First-principles data

Q: What does r2SCAN-D4//ωB97X-D3(BJ) give for the gas-phase dissociative electron attachment e⁻ + Zr(NMe2)(OH)2 → Zr(OH)2⁻ + NMe2 (remark: not checked against measurements)?
A: The thermochemical threshold at 0 K is 3.46 eV.

Q: What does CCSD(T)//ωB97X-D3(BJ) give for the gas-phase dissociative ionization e⁻ + ZnH(CF3) → ZnH + CF3⁺ + 2 e⁻ (remark: not checked against measurements)?
A: The thermochemical threshold at 0 K is 12.36 eV.

Task: estimate the PBE0-D3(BJ)//ωB97X-D3(BJ) result for the gas-phase ion-pair formation e⁻ + InMe2(iBu) → InMe2⁻ + iBu⁺ (rearranged) + e⁻ (remark: not checked against measurements).
Answer: thermochemical threshold at 0 K 7.74 eV

Q: What does r2SCAN-D4//ωB97X-D3(BJ) give for the gas-phase dissociative ionization e⁻ + CoOI → CoI⁺ + O + 2 e⁻ (remark: not checked against measurements; an electronic state is unsure)?
A: The thermochemical threshold at 0 K is 12.83 eV.

Q: What does B2GP-PLYP-D3(BJ)//ωB97X-D3(BJ) give for the gas-phase dissociative electron attachment e⁻ + TeH(SiH3) → TeH + SiH3⁻ (remark: not checked against measurements)?
A: The thermochemical threshold at 0 K is 1.38 eV.

Q: What does CCSD(T)//ωB97X-D3(BJ) give for the reaction GeFBr(g) + e⁻ → GeBr⁺(g) + F(g) + 2e⁻ (remark: not checked against measurements)?
A: The thermochemical threshold at 0 K is 12.68 eV.

Q: What does CCSD(T)//ωB97X-D3(BJ) give for the gas-phase DEA pathway of SiF(NH<sub>3</sub>) with SiF⁻ as the ionic fragment and NH<sub>3</sub> as the neutral fragment (remark: not checked against measurements)?
A: The thermochemical threshold at 0 K is -0.10 eV.

Task: estimate the r2SCAN-D4//ωB97X-D3(BJ) result for the dissociative attachment process e + ZrCl<sub>4</sub>(NH<sub>3</sub>) → Cl + ZrCl<sub>3</sub>(NH<sub>3</sub>)⁻ in the gas phase (remark: not checked against measurements).
Answer: thermochemical threshold at 0 K 4.00 eV

Q: What does PBE0-D3(BJ)//ωB97X-D3(BJ) give for the production of SiH<sub>3</sub>⁻ plus TiCl<sub>3</sub> by dissociative attachment of a free electron to vapor-phase Ti(SiH<sub>3</sub>)Cl<sub>3</sub> (remark: not checked against measurements)?
A: The thermochemical threshold at 0 K is 0.30 eV.

Q: What does ωB97M-V//ωB97X-D3(BJ) give for the gas-phase dissociative ionization e⁻ + WF6(PMe3) → WF6⁺ + PMe3 + 2 e⁻ (remark: not checked against measurements)?
A: The thermochemical threshold at 0 K is 14.42 eV.

Q: What does ωB97M-V//ωB97X-D3(BJ) give for the gas-phase dissociative electron attachment e⁻ + Ge(allyl)Cl3 → GeCl3⁻ + allyl (remark: not checked against measurements)?
A: The thermochemical threshold at 0 K is -1.21 eV.

Task: estimate the CCSD(T)//ωB97X-D3(BJ) result for the gas-phase dissociative ionization e⁻ + LaH2(OH) → LaH(OH)⁺ + H + 2 e⁻ (remark: not checked against measurements).
Answer: thermochemical threshold at 0 K 8.09 eV

Task: estimate the B2GP-PLYP-D3(BJ)//ωB97X-D3(BJ) result for the gas-phase dissociative electron attachment e⁻ + CH2=CMeCOOMe → CH3OC(O)CCH2 + CH3⁻ (parent molecule: methyl methacrylate) (remark: not checked against measurements).
Answer: thermochemical threshold at 0 K 4.36 eV

Q: What does PBE0-D3(BJ)//ωB97X-D3(BJ) give for the gas-phase dissociative ionization e⁻ + SiF2(OMe) → SiF(OMe)⁺ + F + 2 e⁻ (remark: not checked against measurements)?
A: The thermochemical threshold at 0 K is 13.87 eV.

Q: What does B2GP-PLYP-D3(BJ)//ωB97X-D3(BJ) give for the gas-phase dissociative ionization e⁻ + AlBr3(SMe2) → AlBr2(SMe2)⁺ + Br + 2 e⁻ (remark: not checked against measurements)?
A: The thermochemical threshold at 0 K is 10.40 eV.

Q: What does PBE0-D3(BJ)//ωB97X-D3(BJ) give for the gas-phase dissociative ionization e⁻ + Pt(MeCp) → Pt⁺ + MeCp + 2 e⁻ (remark: not checked against measurements)?
A: The thermochemical threshold at 0 K is 11.61 eV.

Q: What does r2SCAN-D4//ωB97X-D3(BJ) give for the appearance of I⁺ from gaseous GaBrI under electron impact (co-products: GaBr + 2 e⁻) (remark: not checked against measurements)?
A: The thermochemical threshold at 0 K is 11.56 eV.

Q: What does B2GP-PLYP-D3(BJ)//ωB97X-D3(BJ) give for the appearance of F⁺ from gaseous W(CF<sub>3</sub>)F<sub>5</sub> under electron impact (co-products: W(CF<sub>3</sub>)F<sub>4</sub> + 2 e⁻) (remark: not checked against measurements)?
A: The thermochemical threshold at 0 K is 21.78 eV.

Task: estimate the CCSD(T)//ωB97X-D3(BJ) result for the gas-phase dissociative electron attachment e⁻ + ZrMeF → ZrF + CH3⁻ (remark: not checked against measurements; a ground state's spin is unsure).
Answer: thermochemical threshold at 0 K 2.70 eV

Q: What does B2GP-PLYP-D3(BJ)//ωB97X-D3(BJ) give for the appearance of H⁺ from gaseous AlH<sub>2</sub>Cl under electron impact (co-products: AlHCl + 2 e⁻) (remark: not checked against measurements)?
A: The thermochemical threshold at 0 K is 17.05 eV.

Q: What does ωB97M-V//ωB97X-D3(BJ) give for the gas-phase dissociative electron attachment e⁻ + S2Cl2 → SSCl + Cl⁻ (parent molecule: disulfur dichloride) (remark: not checked against measurements)?
A: The thermochemical threshold at 0 K is -1.37 eV.

Task: estimate the r2SCAN-D4//ωB97X-D3(BJ) result for the gas-phase dissociative ionization e⁻ + SiCpCl → SiCp + Cl⁺ + 2 e⁻ (remark: not checked against measurements).
Answer: thermochemical threshold at 0 K 17.49 eV

Q: What does r2SCAN-D4//ωB97X-D3(BJ) give for the gas-phase dissociative ionization e⁻ + NHtBu → NtBu⁺ (rearranged) + H + 2 e⁻ (parent molecule: tert-butylaminyl radical) (remark: not checked against measurements)?
A: The thermochemical threshold at 0 K is 9.48 eV.

Task: estimate the ωB97M-V//ωB97X-D3(BJ) result for the gas-phase dissociative electron attachment e⁻ + HfCp2F2 → HfCp2F + F⁻ (remark: not checked against measurements).
Answer: thermochemical threshold at 0 K 2.94 eV